First-principles data

| formula | space group | functional | refractive index perpendicular to the c axis at 589 nm | real part of the refractive index for E ∥ c at 589 nm |
|---|---|---|---|---|
| VCrMg$_{30}$O$_{32}$ | P4/mmm | r2SCAN+U shifted to the HSE06 gap | 1.71 | 1.72 |